Simulation summary

| Formula | Space group | Functional | Result |
|---|---|---|---|
| C2H3AgN4 | C2/c | r²SCAN+rVV10 shifted to the HSE06 gap | direct optical absorption onset E_onset at 1 μm⁻¹ 5.17 eV; theoretical excess of the optical onset over the energy gap 0.28 eV; direct optical absorption onset E_onset at 10 μm⁻¹ 5.59 eV; direct-transition absorption coefficient α(589 nm) 0.00 per μm; η_max of an ideal 0.5 μm thick solar cell (direct transitions only) 0.0 % |
| Cu2Co3Mn3O16 | Cm | r²SCAN+U | volume 9.9 Å^3/atom |